{"compound": "As1 Cu1 Hf1 Si1", "space_group": "P4/nmm, #129", "system": "(100) slab, 7.2 Å film", "method": "HSE06", "vacuum work function [eV]": 4.61}
{"compound": "Al5 Ni2 Ti1", "space_group": "I4/mmm, #139", "system": "(100) slab, 3.9 Å film", "method": "HSE06", "vacuum work function [eV]": 4.41}
{"compound": "Bi1 Ga1 Pt2 Zr2", "space_group": "I-42d, #122", "system": "(110) slab, 6.7 Å film", "method": "r2SCAN+rVV10", "vacuum work function [eV]": 4.09}
{"compound": "Cu1 Pt5 W4", "space_group": "P4/mmm, #123", "system": "(101) slab, 10.8 Å film", "method": "PBEsol", "vacuum work function [eV]": 4.86}